Simulation summary

Calculations on Sc2InGaN4 (space group I4/mmm) (-1.5% biaxial strain in the (001) plane) with PBE yield an energy relative to the unstrained structure of 5.654 meV atom⁻¹ and an avg. in-plane stress (+ = tension) of -5.236 GPa.
Calculations on Ga$_2$CS (space group R3m) (+2% uniaxial strain along [0001], other dimensions held) with r2SCAN+D3(BJ) yield an energy relative to the unstrained structure of 2.819 meV atom⁻¹ and a tension-positive uniaxial stress of 2.729 GPa.
Calculations on CuAu-ordered Ga$_{0.5}$Al$_{0.5}$N (+3% uniaxial strain along [001]) with LDA yield an energy relative to the unstrained structure of 5.319 meV atom⁻¹.
With PET-MAD-S 1.6 (machine-learned potential), we obtain for Ti$_4$CN (space group I$\bar{4}$m2) (+2% uniaxial strain along [100], other dimensions held) an energy relative to the unstrained structure of 5.579 meV atom⁻¹ and a tension-positive uniaxial stress of 6.892 GPa.
With LDA, we obtain for ordered Ga$_{0.5}$Al$_{0.5}$P (space group P3m1) (-1.5% uniaxial strain along [0001]) an energy relative to the unstrained structure of 2.492 meV atom⁻¹ and a tension-positive uniaxial stress of -2.621 GPa.
With PET-OMAD-S (machine-learned potential), we obtain for Ti$_2$MoVSi$_4$ (space group Pmm2) (+3% biaxial strain in the (010) plane, other dimensions held) an energy relative to the unstrained structure of 22.50 meV atom⁻¹ and an avg. in-plane stress (+ = tension) of 8.022 GPa.
With SevenNet-0+D3(BJ) (machine-learned potential), we obtain for ordered Sn$_{0.125}$Si$_{0.875}$C (space group R3m) (+2.4% shear strain between [0001] and [1-100]) an energy relative to the unstrained structure of 1.926 meV atom⁻¹ and a shear stress of 2.343 GPa.
With PBEsol, we obtain for NaInO2 (space group R-3m) (+1.6% biaxial strain in the (0001) plane) an energy relative to the unstrained structure of 4.893 meV atom⁻¹ and an avg. in-plane stress (+ = tension) of 4.080 GPa.
With GFN1-xTB (tight binding), we obtain for GeSi5N8 (space group I-4) (-2% biaxial strain in the (110) plane) an energy relative to the unstrained structure of 10.68 meV atom⁻¹ and an avg. in-plane stress (+ = tension) of -8.194 GPa.
With PET-OMAD-S (machine-learned potential), we obtain for Ir3Ge7-type molybdenum antimonide (+1% uniaxial strain along [111]) an energy relative to the unstrained structure of 1.128 meV atom⁻¹ and a tension-positive uniaxial stress of 1.665 GPa.
Calculations on Ca3WO6 (space group R-3) (-1% biaxial strain in the (0001) plane) with r2SCAN yield an energy relative to the unstrained structure of 1.793 meV atom⁻¹ and an avg. in-plane stress (+ = tension) of -1.881 GPa.
With PET-OMat-S (machine-learned potential), we obtain for Cd$_3$Hg$_2$S$_2$Te$_3$ (space group Cm) (+3% biaxial strain in the (001) plane, other dimensions held) an energy relative to the unstrained structure of 14.22 meV atom⁻¹ and an avg. in-plane stress (+ = tension) of 2.191 GPa.
With SevenNet-0+D3(BJ) (machine-learned potential), we obtain for Bi$_4$O$_4$Cl$_3$Br (space group Amm2) (+1.5% biaxial strain in the (001) plane) an energy relative to the unstrained structure of 3.243 meV atom⁻¹ and an avg. in-plane stress (+ = tension) of 1.798 GPa.
With MACE-MPA-0 (machine-learned potential), we obtain for Si$_4$CSn$_3$ (space group Pm) (+1.6% uniaxial strain along [100]) an energy relative to the unstrained structure of 0.879 meV atom⁻¹ and a tension-positive uniaxial stress of 0.796 GPa.
With PBE, we obtain for Cd₂AsBr (space group P3m1) (+1% biaxial strain in the (0001) plane) an energy relative to the unstrained structure of 1.507 meV atom⁻¹ and an avg. in-plane stress (+ = tension) of 0.739 GPa.
Calculations on Ca$_3$CdO$_4$ (space group Cmmm) (-1.5% uniaxial strain along [100], other dimensions held) with PET-OMAD-S (machine-learned potential) yield an energy relative to the unstrained structure of 1.903 meV atom⁻¹ and a tension-positive uniaxial stress of -3.087 GPa.